First-principles data

- YCu4P2 (space group P42/mnm): DFT (PBEsol) density of states within about 0.4 eV of the Fermi level 0.285 states/eV per atom, shear modulus (Hill average) 66.87 GPa, Young's modulus (Hill average) 173.2 GPa, elastic constant C11 210.0 GPa, elastic constant C12 119.0 GPa, elastic constant C13 90.82 GPa
- Sr3Ga2P4 (space group C2/c), Ge substituting for Ga, 1 in 8: DFT (PBEsol) substitution energy 1.21 eV
- Y4PdCu2Zn, (11-20)-oriented film, about 7 Å thick ({110} on the underlying cubic axes), with Au for the outermost Cu: HSE06 hybrid DFT density of states within about 0.2 eV of the Fermi level 0.642 states/eV per atom
- (11-20)-oriented CsRbCd2P2 surface (space group P-3m1), 11.0 Å film: HSE06 hybrid DFT ionization energy 3.87 eV
- TiVInC (space group P63mc), neutral In monovacancy, 32-atom cell, from the pure elements: DFT (PBEsol) formation energy 2.32 eV
- Fe3Co2Pt4 (space group C2/m): BLYP net magnetic moment 1.49 μB/atom
- (001)-oriented CuPSe surface (space group Pnma), 10.7 Å film: r2SCAN-L density of states within about 0.2 eV of the Fermi level 0.504 states/eV per atom
- Pb2CdSeTe2 (space group P3m1): HISS+SOC (remark: doubtful: this method may have relaxed the cell to another structure than the given one) computed widest gap near the Fermi level 0.637 eV, computed gap between filled and empty levels 0.637 eV
- AgIn3P2Te2 (space group P-4m2): HSE06 hybrid DFT computed gap between filled and empty levels 0.765 eV
- Ag2Ga2SSe3 (space group C2): mBJ onset of strong absorption (10 per μm) 2.911 eV, reflectance at 589 nm 21.95 %, refractive index at 589 nm 2.756, extinction coefficient at 589 nm 0.123, refractive index at 193 nm 2.397, extinction coefficient at 193 nm 1.548
- Ba3Pt4Sn4 (space group I-42m), Sr at the Ba position, 1 in 9: DFT (PBEsol) density of states within about 0.4 eV of the Fermi level 0.609 states/eV per atom
- (001)-oriented Cu4ZrS4 surface (space group I-42m), 21.4 Å film: DFT (PBEsol) computed smallest direct gap 1.403 eV
- Sr4Al3Ga3 (space group Amm2): BLYP (remark: doubtful: it includes the strain energy of another functional's geometry) formation energy -0.51 eV/atom
- Mg5Se4Te (space group I-4m2), (100) surface, 8.6 Å film: HSE06 hybrid DFT mean distance to the nearest neighbour 2.546 Å, distance between the film's outermost nuclei 6.920 Å, shortest distance between two atoms 2.505 Å
- ZrTi2TaN4 (space group P2/m), vanadium at the Ta position, 1 in 4: HSE06 hybrid DFT (remark: doubtful) net spin moment of the cell 1.867 μB
- Ti3Au4 (space group I4/mmm): DFT (PBEsol) elastic constant C13 134.1 GPa, elastic constant C33 258.7 GPa, elastic constant C44 89.89 GPa, largest spin moment on one atom 0.232 μB, Poisson's ratio (Hill average) 0.340
- Ti6Ge2Pt (space group P-62m): MGGAC computed band gap 0.00 eV
- (100)-oriented YFe2GeP surface (space group I4mm), 3.9 Å film: DFT (PBEsol) net magnetic moment 0.40 μB/atom
- ZrVSe4 (space group P2/m), two-dimensional crystal, 1 layer: DFT-LDA work function 5.68 eV
- (001)-oriented SrCu2In5 surface (space group C2/m), 12.1 Å film: BEEF-vdW (remark: doubtful: it includes the strain energy of another functional's geometry) surface energy 0.54 J/m2
- (100)-oriented Rh3Pd surface (space group I4/mmm), 5.7 Å film: DFT (PBEsol) density of states within about 0.2 eV of the Fermi level 1.645 states/eV per atom
- CoFe (space group Pm-3m), (110) surface, 7.9 Å film: PET-OMat-S (machine-learned potential) surface energy 2.32 J/m2
- tusionite (MnB2SnO6): DFT (PBEsol) largest spin moment on one atom 4.346 μB
- Sc6ZrS8 (space group Fm-3m), Se at the S position (6-fold site), 1 in 32: HSE06 hybrid DFT (remark: doubtful) substitution energy 0.65 eV